First-principles data

Within HSE06, a substitutional Rh impurity at the Co site (Rh_Co) in hexagonal Co3 Ta1 [P63/mmc] (1 in 18) (remark: doubtful: it includes the strain energy of another functional's geometry) is found to have a substitution energy E_sub of -1.11 eV.

Si substituting for Ge in Co2AlGe [P4/mmm] (1 in 8) was studied in PBEsol, where its substitution energy E_sub equals -0.86 eV.